interstitial O in amorphous InGaZnO4, mean over sites by r²SCAN (remark: a learned potential made the glass; not checked against measurements; it may sooner change its charge at most sites; a lower hop is often missed) -> lowest single-hop barrier (charge 0, the O-O bond passes to another pair of O) 0.93 eV
H_i defect in amorphous In-W oxide, cation ratio In:W = 14:1, mean over sites by r²SCAN (remark: a learned potential made the glass; not checked against measurements; in r2SCAN it would probably ionise first at most sites) -> lowest saddle-point energy relative to the initial site for one H hop between metals, q = -1 0.92 eV